Simulation summary

We ran PBEsol ΔSCF on r²SCAN+rVV10 geometries on a surface Zn atom (bonded to 4 O; 1.3 Å below the adsorbate-free surface's top heavy atom) beside the adsorbed product of the step OH* + N2H4 → NHNH2* + H2O on hydroxyl-covered wurtzite-type ZnO(0001) bearing 5.6 bridge-bonded OH groups per square nanometer (surface coverage 0.92 nm⁻²) (remark: the slab has an unscreened polarization field; the slab's own field lowers the top's lines by roughly 0.2 eV against the substrate's; the product may have lower forms) and found that its core-level Zn 2p3/2 binding-energy shift (relative to the substrate's own line) is 0.61 eV.